Relaxed structures from a DFT study of Cu on In's site at the perfect screw dislocation in InP (F-43m)

They can include metastable forms and reference structures, such as a clean host or a free molecule. Learned potentials proposed many of the starting structures, and made any amorphous part.

The defect in the dipole's cell (CuIn287P288, charge -2), relaxed in r2SCAN:
576
Lattice="22.1075 -20.4519 2.0873 21.4886 20.4519 -2.0897 0 0 16.707" pbc="T T T"
In 31.322 10.639 -1.023
P 14.398 9.724 -0.79
P 28.895 9.85 -0.802
In 14.393 7.171 -0.7
P 26.493 6.435 -0.613
P 21.651 9.805 -0.569
In 16.804 10.597 -0.633
In 24.063 10.675 -0.616
P 16.8 13.151 -0.597
In 26.463 14.105 -0.641
P 19.255 6.375 -0.54
In 21.666 7.246 -0.523
P 24.051 13.235 -0.541
In 19.203 14.026 -0.508
In 19.289 3.822 -0.38
P 19.181 16.578 -0.342
In 21.576 17.462 -0.324
P 29.164 -0.304 0.03
In 17.108 0.406 -0.042
In 42.349 0.416 0.034
P 21.49 20.008 -0.022
In 6.019 0.5 0.108
P 26.792 -3.767 0.41
In 14.702 -3.074 0.413
P 5.916 3.039 0.417
In 37.369 3.731 0.449
In 29.213 -2.821 0.521
P 34.974 2.829 0.62
P 12.349 -4.046 0.738
In 8.325 3.854 0.679
In 12.285 -6.566 0.82
P 8.329 6.42 0.783
P 31.624 -7.206 0.863
In 32.545 7.208 0.915
P 10.748 9.784 1.02
P 32.548 9.78 1.026
In 10.747 7.222 1.132
P 9.838 -7.249 1.182
In 34.013 -6.325 1.236
In 30.153 3.876 1.226
P 30.12 6.443 1.22
P 33.952 -3.745 1.332
In 13.169 10.608 1.252
In 27.697 10.693 1.322
P 13.232 2.891 1.381
P 15.618 6.339 1.424
P 27.696 13.261 1.413
P 11.152 -0.613 1.522
In 18.029 7.204 1.532
In 25.291 7.276 1.485
P 18.02 9.762 1.47
P 25.28 9.839 1.461
In 20.429 10.633 1.521
In 15.569 14.02 1.47
P 4.944 -3.785 1.643
In 36.387 -3.008 1.642
In 7.341 -2.877 1.564
P 27.737 3.026 1.61
In 15.632 3.78 1.586
P 22.879 6.405 1.572
P 20.416 13.19 1.578
In 22.822 14.064 1.567
P 20.499 2.966 1.74
In 22.906 3.845 1.728
P 22.789 16.618 1.745
P 36.18 -0.468 1.988
In 13.462 0.383 2.005
In 27.773 0.462 1.997
P 18.208 -0.466 2.115
P 25.375 -0.407 2.066
In 20.606 0.421 2.064
In 38.621 0.378 2.098
In 2.376 0.457 2.084
P 7.237 -0.355 2.173
P 20.798 -17.486 2.409
In 23.196 -16.599 2.414
P 23.112 -3.831 2.389
In 18.288 -3.016 2.386
In 25.523 -2.942 2.441
P 15.886 -3.895 2.527
P 38.625 2.922 2.504
In 4.713 3.881 2.522
P 23.178 -14.044 2.565
In 18.313 -13.268 2.607
In 25.584 -13.171 2.644
In 20.731 -9.825 2.614
P 20.729 -7.266 2.558
In 23.138 -6.383 2.566
P 15.907 -14.147 2.711
P 18.323 -10.704 2.668
P 25.588 -10.612 2.671
P 28.006 -7.173 2.72
In 15.893 -6.452 2.666
P 30.464 -3.75 2.704
In 11.038 -3.021 2.698
In 27.996 -9.726 2.812
In 31.419 0.326 2.78
P 9.553 3.126 2.839
In 33.725 3.718 2.813
In 13.481 -9.867 2.885
P 13.489 -7.308 2.922
In 30.428 -6.301 2.915
P 33.768 6.307 2.947
In 9.485 0.59 3.089
In 31.329 10.654 3.152
P 35.275 -7.292 3.299
In 8.627 -6.336 3.317
P 31.326 2.941 3.258
P 11.984 6.35 3.273
In 11.989 3.78 3.393
In 28.928 7.251 3.355
P 14.38 9.767 3.385
P 28.912 9.825 3.38
P 8.663 -3.758 3.515
In 32.797 -2.827 3.495
In 14.394 7.205 3.477
In 16.795 10.614 3.541
In 26.459 14.095 3.53
P 19.245 6.357 3.637
P 26.502 6.436 3.566
P 21.646 9.795 3.607
In 24.057 10.666 3.562
P 16.784 13.171 3.572
P 24.049 13.226 3.634
P 37.662 -3.88 3.699
P 16.856 2.919 3.723
In 26.536 3.873 3.69
In 21.656 7.235 3.653
In 19.191 14.039 3.669
In 3.7 -2.95 3.777
In 40.058 -3.011 3.838
P 24.126 3.003 3.828
In 19.268 3.799 3.8
P 19.16 16.594 3.834
In 21.56 17.474 3.857
P 39.977 -0.462 4.107
P 29.102 -0.335 4.07
In 16.902 0.381 4.139
In 24.213 0.453 4.14
P 3.534 -0.415 4.162
P 21.823 -0.44 4.163
In 42.367 0.419 4.161
In 5.905 0.458 4.248
P 21.456 20.022 4.16
P 14.46 -0.488 4.251
In 35.138 0.329 4.265
P 24.422 -17.449 4.482
In 19.544 -16.658 4.516
P 19.502 -3.874 4.482
In 21.905 -2.986 4.458
In 19.519 -6.428 4.644
P 26.744 -3.786 4.582
In 14.635 -3.035 4.588
In 29.139 -2.838 4.639
P 5.942 3.02 4.595
In 37.387 3.761 4.646
P 19.543 -14.096 4.679
P 26.801 -14.017 4.738
In 21.949 -13.215 4.659
P 21.951 -10.655 4.705
In 24.362 -9.777 4.745
P 17.115 -7.307 4.738
P 24.359 -7.22 4.674
In 14.688 -13.305 4.836
In 17.11 -9.867 4.771
In 26.772 -6.336 4.773
P 34.999 2.876 4.836
In 29.209 -13.16 4.925
P 14.707 -10.742 4.928
P 29.21 -10.608 4.917
P 12.194 -3.781 4.888
P 32.823 -0.546 4.862
In 8.325 3.968 4.9
P 31.64 -7.241 5.042
In 12.229 -6.378 4.988
P 8.315 6.5 4.974
In 32.539 7.181 5.079
In 31.631 -9.791 5.155
P 10.751 9.795 5.202
P 32.543 9.758 5.195
In 10.754 7.236 5.308
P 9.832 -7.224 5.364
In 34.081 -6.512 5.399
P 34.122 -4.002 5.439
In 30.168 3.733 5.433
P 30.137 6.339 5.401
In 13.171 10.609 5.466
In 27.688 10.686 5.484
P 13.215 2.828 5.592
P 15.609 6.316 5.592
P 18.015 9.758 5.637
P 25.275 9.829 5.637
P 27.678 13.247 5.589
In 7.363 -2.923 5.715
P 22.874 6.403 5.747
In 18.02 7.196 5.705
In 25.287 7.266 5.66
In 20.426 10.633 5.693
P 20.418 13.193 5.746
In 15.575 14 5.669
In 22.826 14.07 5.738
P 4.951 -3.8 5.813
In 36.467 -3.06 5.82
P 27.728 3.015 5.79
In 15.617 3.751 5.772
P 20.503 2.965 5.912
In 22.91 3.845 5.898
P 22.801 16.628 5.911
In 9.46 0.553 6.043
In 27.849 0.466 6.107
P 18.202 -0.479 6.21
P 36.546 -0.524 6.198
In 20.591 0.416 6.201
P 7.12 -0.415 6.301
P 25.425 -0.397 6.252
In 38.872 0.398 6.27
In 2.361 0.457 6.293
In 13.36 0.345 6.438
In 18.272 -3.025 6.543
P 20.794 -17.487 6.573
In 23.192 -16.605 6.582
P 23.117 -3.827 6.578
In 25.525 -2.934 6.629
P 23.179 -14.049 6.737
P 20.732 -7.26 6.743
In 23.142 -6.381 6.747
P 15.873 -3.912 6.658
P 38.674 2.929 6.675
In 4.709 3.88 6.672
In 18.32 -13.256 6.786
In 25.585 -13.172 6.821
P 25.583 -10.617 6.845
In 20.734 -9.819 6.794
In 15.887 -6.469 6.824
P 30.418 -3.787 6.843
P 15.916 -14.125 6.904
P 18.326 -10.694 6.853
P 27.992 -7.201 6.891
In 13.472 -9.879 7.019
In 27.997 -9.754 6.984
P 13.474 -7.316 7.017
P 9.542 2.988 6.969
In 33.731 3.743 7.024
In 30.408 -6.335 7.069
In 11.042 -3.131 7.13
P 33.004 -0.629 7.141
P 33.762 6.326 7.132
In 31.321 10.629 7.323
P 11.969 6.342 7.445
In 8.605 -6.358 7.505
In 32.858 -3.146 7.46
In 11.941 3.777 7.545
In 28.914 7.254 7.486
P 28.9 9.82 7.538
P 35.272 -7.292 7.554
P 11.152 -0.613 7.612
P 31.335 2.944 7.57
P 14.397 9.723 7.56
P 8.612 -3.797 7.728
P 26.5 6.418 7.737
In 14.393 7.17 7.652
In 16.804 10.594 7.72
In 24.06 10.675 7.735
In 26.46 14.106 7.707
P 19.253 6.375 7.812
In 21.664 7.245 7.829
P 21.648 9.805 7.783
P 16.801 13.148 7.755
P 24.049 13.236 7.811
In 19.203 14.027 7.846
P 37.667 -3.902 7.92
In 3.714 -2.935 7.944
P 16.889 2.933 7.903
In 26.534 3.854 7.888
In 40.058 -3.018 8.037
P 24.117 3 8.005
In 19.289 3.821 7.974
P 19.183 16.58 8.012
In 21.578 17.466 8.031
In 35.172 0.322 8.222
P 3.615 -0.395 8.338
P 21.778 -0.434 8.333
P 28.931 -0.412 8.3
In 17.11 0.405 8.313
In 24.181 0.45 8.294
P 21.489 20.012 8.335
P 14.775 -0.533 8.403
P 39.993 -0.474 8.37
In 42.37 0.42 8.379
In 6.016 0.499 8.461
In 21.884 -2.981 8.632
In 31.282 0.53 8.616
P 24.414 -17.445 8.657
In 19.576 -16.635 8.694
P 19.478 -3.864 8.655
In 21.962 -13.208 8.833
In 19.507 -6.421 8.82
P 26.757 -3.796 8.762
In 14.701 -3.076 8.766
P 5.915 3.039 8.77
In 37.404 3.747 8.807
P 19.558 -14.081 8.854
P 26.804 -14.015 8.915
P 21.959 -10.651 8.88
In 17.099 -9.856 8.95
In 24.368 -9.776 8.923
P 17.097 -7.293 8.917
P 24.363 -7.222 8.853
In 29.179 -2.915 8.86
In 14.683 -13.273 9.017
In 26.775 -6.345 8.95
P 35.014 2.831 8.994
In 8.324 3.853 9.033
In 29.206 -13.14 9.135
P 14.684 -10.702 9.106
P 29.213 -10.588 9.108
P 12.348 -4.05 9.091
P 8.328 6.418 9.138
P 31.632 -7.213 9.218
In 12.284 -6.57 9.171
In 31.64 -9.775 9.337
In 32.555 7.216 9.267
P 10.748 9.779 9.377
P 32.55 9.786 9.379
P 9.837 -7.258 9.533
In 10.746 7.218 9.487
In 34.037 -6.382 9.603
In 30.141 3.944 9.635
P 30.116 6.486 9.58
In 13.174 10.587 9.613
P 34.005 -3.805 9.704
P 13.232 2.89 9.735
In 27.697 10.691 9.655
P 15.617 6.338 9.777
In 25.293 7.271 9.831
P 18.019 9.761 9.824
P 25.281 9.834 9.808
P 27.696 13.259 9.756
In 15.58 13.999 9.833
In 7.339 -2.878 9.916
P 11.152 -0.614 9.874
In 15.631 3.78 9.939
P 22.879 6.404 9.923
In 18.028 7.203 9.885
In 20.428 10.633 9.874
P 20.415 13.191 9.932
In 22.821 14.065 9.92
P 4.941 -3.784 9.994
In 36.435 -3.042 10.002
P 27.75 3.013 9.977
P 20.503 2.966 10.093
In 22.91 3.844 10.082
P 22.787 16.619 10.101
P 36.302 -0.499 10.376
P 25.346 -0.413 10.43
In 13.462 0.382 10.358
In 20.612 0.421 10.426
In 27.73 0.449 10.36
In 2.377 0.458 10.439
P 18.212 -0.464 10.471
P 7.234 -0.355 10.526
In 38.715 0.385 10.457
P 23.106 -3.832 10.744
In 18.289 -3.014 10.741
P 20.805 -17.482 10.756
In 23.202 -16.596 10.765
In 25.515 -2.948 10.802
P 23.181 -14.04 10.917
P 20.728 -7.264 10.912
In 23.137 -6.384 10.92
P 15.887 -3.893 10.881
P 38.655 2.927 10.858
In 4.714 3.881 10.876
In 18.323 -13.261 10.96
In 25.587 -13.169 10.997
P 18.326 -10.698 11.022
P 25.59 -10.609 11.024
In 20.734 -9.822 10.967
In 15.894 -6.45 11.02
In 11.038 -3.022 11.05
P 15.917 -14.136 11.066
P 28.007 -7.171 11.075
P 30.465 -3.744 11.065
In 13.483 -9.862 11.239
In 27.999 -9.727 11.168
P 9.552 3.125 11.193
In 33.784 3.764 11.184
P 13.489 -7.304 11.275
In 30.431 -6.31 11.263
P 33.783 6.343 11.306
In 9.483 0.589 11.441
In 31.289 0.603 11.52
In 31.331 10.666 11.503
P 11.984 6.348 11.627
P 35.285 -7.315 11.673
In 8.627 -6.336 11.665
P 31.345 3.15 11.722
In 11.989 3.777 11.747
In 28.904 7.298 11.707
P 14.383 9.759 11.749
P 28.905 9.859 11.728
In 14.395 7.199 11.835
P 8.663 -3.759 11.866
In 32.849 -3.004 11.876
P 26.499 6.433 11.916
In 16.798 10.607 11.899
In 24.059 10.665 11.91
P 16.788 13.163 11.937
In 26.461 14.094 11.878
P 19.246 6.358 11.989
In 21.657 7.235 12.004
P 21.648 9.795 11.958
P 24.05 13.225 11.984
In 19.194 14.035 12.027
P 37.68 -3.902 12.068
In 3.699 -2.95 12.131
P 16.856 2.92 12.075
In 26.539 3.868 12.058
In 40.071 -3.017 12.2
P 24.127 3.004 12.184
In 19.268 3.8 12.152
P 19.162 16.59 12.199
In 21.56 17.473 12.216
P 39.993 -0.469 12.494
P 3.531 -0.414 12.519
P 21.835 -0.434 12.526
P 29.042 -0.331 12.457
In 16.903 0.383 12.493
In 42.379 0.419 12.53
In 24.229 0.459 12.526
P 21.457 20.019 12.529
P 14.461 -0.486 12.605
In 35.273 0.38 12.598
In 5.903 0.458 12.603
P 24.422 -17.447 12.836
P 19.507 -3.868 12.837
In 21.91 -2.981 12.818
In 19.568 -16.648 12.87
P 26.75 -3.771 12.938
In 14.636 -3.032 12.942
P 5.941 3.021 12.949
P 19.553 -14.088 13.032
In 21.958 -13.207 13.013
P 24.363 -7.212 13.028
In 19.525 -6.422 12.999
In 29.157 -2.855 13.029
P 32.971 -0.614 13.036
In 37.421 3.774 13
P 26.8 -14.016 13.092
P 21.957 -10.648 13.058
In 17.119 -9.857 13.125
In 24.367 -9.769 13.099
P 17.12 -7.299 13.092
In 26.775 -6.325 13.13
In 14.707 -13.284 13.191
P 12.195 -3.775 13.241
P 35.033 2.892 13.198
In 29.208 -13.161 13.279
P 14.715 -10.725 13.282
P 29.208 -10.608 13.273
In 12.231 -6.372 13.341
In 8.324 3.967 13.254
P 8.315 6.499 13.328
P 31.631 -7.24 13.399
In 32.547 7.217 13.441
In 31.629 -9.793 13.509
P 32.548 9.787 13.548
P 10.75 9.795 13.555
P 9.833 -7.214 13.715
In 10.754 7.236 13.662
In 34.076 -6.543 13.768
P 30.119 6.458 13.766
In 13.169 10.608 13.827
In 27.684 10.698 13.842
P 34.129 -4.032 13.856
P 13.214 2.828 13.946
In 30.137 3.899 13.889
P 15.61 6.315 13.949
P 27.677 13.256 13.943
In 25.285 7.271 14.012
P 18.019 9.755 13.995
P 25.274 9.833 13.988
In 20.429 10.631 14.047
In 15.57 14.002 14.027
In 7.364 -2.923 14.067
In 15.617 3.75 14.126
P 22.874 6.406 14.099
In 18.022 7.195 14.06
P 20.423 13.19 14.102
In 22.83 14.067 14.091
P 4.952 -3.802 14.163
In 36.478 -3.069 14.175
P 27.731 3.036 14.158
P 20.5 2.967 14.263
In 22.906 3.849 14.252
P 22.804 16.624 14.266
In 9.46 0.553 14.396
P 18.204 -0.476 14.564
P 36.52 -0.541 14.589
P 25.479 -0.377 14.623
In 20.593 0.418 14.558
In 38.851 0.391 14.647
In 27.924 0.498 14.606
P 7.121 -0.415 14.653
In 2.361 0.456 14.654
In 13.358 0.346 14.791
P 20.801 -17.486 14.932
In 23.197 -16.603 14.939
P 23.133 -3.815 14.933
In 18.275 -3.021 14.898
P 15.876 -3.906 15.012
In 25.543 -2.916 14.999
P 38.674 2.925 15.037
In 4.709 3.88 15.027
P 23.181 -14.047 15.093
In 18.331 -13.248 15.141
In 20.741 -9.811 15.149
P 20.74 -7.253 15.097
In 23.151 -6.37 15.104
In 25.586 -13.169 15.176
P 18.334 -10.686 15.207
P 25.583 -10.614 15.2
P 27.988 -7.195 15.245
In 15.892 -6.461 15.178
P 30.403 -3.78 15.206
P 15.928 -14.114 15.257
In 27.995 -9.749 15.34
P 32.763 -0.523 15.282
P 9.542 2.989 15.322
In 13.48 -9.864 15.375
P 13.479 -7.303 15.371
In 30.401 -6.325 15.428
In 33.681 3.762 15.369
In 11.043 -3.128 15.484
P 33.765 6.343 15.482
In 32.821 -3.027 15.792
P 11.969 6.343 15.798
P 35.267 -7.293 15.924
In 8.606 -6.354 15.86
P 31.324 2.903 15.861
In 11.941 3.778 15.899
In 28.902 7.293 15.879
P 11.152 -0.611 15.967
P 8.613 -3.793 16.082
Cu 31.054 0.689 16.095
In 26.518 3.872 16.243
P 37.654 -3.902 16.288
In 3.717 -2.938 16.298
P 16.889 2.934 16.257
In 40.045 -3.02 16.396
P 24.108 3.003 16.357
In 34.978 0.324 16.505
P 39.968 -0.479 16.745
P 3.62 -0.398 16.694
P 21.787 -0.43 16.685
In 24.195 0.452 16.651
P 14.774 -0.532 16.756
P 24.414 -17.446 17.015
P 19.483 -3.861 17.008
In 21.89 -2.977 16.985
In 19.576 -16.637 17.052
P 19.559 -14.082 17.21
In 21.963 -13.206 17.188
P 21.962 -10.648 17.235
P 24.373 -7.211 17.207
In 19.511 -6.418 17.174
P 26.804 -14.015 17.27
In 17.103 -9.852 17.304
In 24.371 -9.767 17.279
P 17.101 -7.289 17.271
In 26.786 -6.318 17.306
In 14.685 -13.267 17.371
In 29.206 -13.138 17.489
P 14.689 -10.696 17.458
P 29.213 -10.586 17.461
In 31.639 -9.767 17.689
